According to PET-MAD-S 1.6 (machine-learned potential), tetragonal V₅Ir₄Pd (P4/mmm, no. 123) has an enthalpy of formation of -0.48 eV/atom.